{"formula": "MgCN₂", "sg": "R3̄m, rhombohedral", "case": "+1% biaxial strain in (112̄0), no Poisson relaxation", "xc": "MS2", "calculated electronic band gap [eV]": 4.2}
{"formula": "Mg₂CdZnTe₄", "sg": "P4̄m2, tetragonal", "case": "ε_biax = +1% in the (110) plane", "xc": "HSE06", "calculated electronic band gap [eV]": 2.3}
{"formula": "Zr5Co", "sg": "P4/mmm", "case": "+3% shear strain between [100] and [001]", "xc": "HSE06", "calculated electronic band gap [eV]": 0.0}
{"formula": "W2MoAl", "sg": "P42/mmc", "xc": "HISS", "calculated electronic band gap [eV]": 0.0}
{"formula": "NbW₄TiC₆", "sg": "P6̄m2, hexagonal", "xc": "HSE06", "calculated electronic band gap [eV]": 0.0}
{"formula": "In₂Al₃N₅", "sg": "R3m, rhombohedral", "case": "pressure: 15 GPa", "xc": "evGW@r2SCAN", "calculated electronic band gap [eV]": 2.6}
{"formula": "V₈Pd", "sg": "I4/mmm, tetragonal", "case": "pressure: 3 GPa", "xc": "PBEsol", "calculated electronic band gap [eV]": 0.0}
{"formula": "hexagonal WSi₂", "experiment": "WSi2 (hexagonal, P6222): band gap 0.4 eV (film, resistivity vs temperature)", "xc": "GW (G₀W₀@HSE06)", "calculated electronic band gap [eV]": 0.2}
{"formula": "Ca₄Sn₂SeS₇", "sg": "Pm, monoclinic", "xc": "r2SCANh", "calculated electronic band gap [eV]": 1.6}
{"formula": "Ga4NP2As", "sg": "P-4m2", "xc": "SCAN0", "calculated electronic band gap [eV]": 1.9}
{"formula": "WTiN", "sg": "P2/m, monoclinic", "xc": "rVV10", "calculated electronic band gap [eV]": 0.0}
{"formula": "Zr2VSe3Te3", "sg": "P3m1", "xc": "HSE06", "calculated electronic band gap [eV]": 0.0}